H6 N1 O2 Sb1 (Cmmm) by r2SCAN+D3(BJ) -> DOS within ~0.2 eV of EF 0.611 states/eV per atom
Au3 Mn2 (I4/mmm), +3% biaxial strain in the (001) plane, other dimensions held by LDA -> DOS within ~0.2 eV of EF 0.479 states/eV per atom, degree of spin polarisation around EF -30.29 %, maximum atom-resolved spin moment 3.668 Bohr magnetons, strain energy per atom 26.43 meV per atom, mean biaxial stress (tension positive) 8.563 GPa
Mn4 Ti1 V1 (P-3m1), on the lattice of TiNbMn4 by PBEsol -> DOS within ~0.4 eV of EF 1.487 states/eV per atom
C6H5PO3 (P21/m), at 1 GPa by r2SCAN0 -> computed Eg 4.34 eV
Sc2FeVO6 (R3) by r2SCAN+rVV10 -> mean atomic volume 10.7 Å^3/atom
N1 V4 (Pm-3m) by PBEsol -> D_calc 6.158 g/cm3, mean NN distance 2.104 Å, cell parameter a 3.887 Å, mean distance between the V site and its first-shell neighbors 2.480 Å
Ge4 Pd3 Sr2 Zn1 (P-4m2), +0.5% uniaxial strain along [001] by BEEF-vdW -> DOS within ~0.2 eV of EF 0.456 states/eV per atom
In1 Na1 O2 (R-3m), -2.4% uniaxial strain along [1-100], other dimensions held by PBEsol -> strain energy per atom 5.108 meV per atom, longitudinal stress in uniaxial tension (+) or compression (−) -5.618 GPa
InGa3P4 (P3m1) by r²SCAN -> mean atomic volume 21.5 Å^3/atom
Ca3 Mo1 O9 Y2 (P-3m1) by r²SCAN (remark: doubtful) -> electron band mass 0.93 m_0
Au3 Fe2 Ir4 (C2/m) by PET-OMat-S (machine-learned potential) -> arithmetic mean of the Voigt and Reuss shear moduli 71.49 GPa, Young's modulus E in the Hill approximation 165.2 GPa, Poisson's ratio from the Hill-averaged bulk and shear moduli 0.155, speed of sound (longitudinal, polycrystalline) 3.124 km s⁻¹, isotropic aggregate VS 1.996 km s⁻¹, Debye temperature (elastic) 264.0 K
Pd5 Zr3 (P4/mmm), +1.5% uniaxial strain along [110] by r²SCAN -> mean transverse strain ε_trans -0.387 %
O2 Sn1 (Fd-3m) by r²SCAN -> computed Eg 2.58 eV [experiment: O2 Sn1 (rutile, P42/mnm): band gap = 3.59 eV (direct forbidden)]
Hg1 Se2 Zn1 (P63mc) by r²SCAN -> bulk modulus B0 56 GPa
N1 Ni8 (Fm-3m), +1.5% uniaxial strain along [001], other dimensions held by rMS-RPBEl -> computed Eg 0.00 eV
At2 Ge1 (P63mc) by rev-vdW-DF2 -> harmonic mean of the directional hole effective masses 1.165 m_0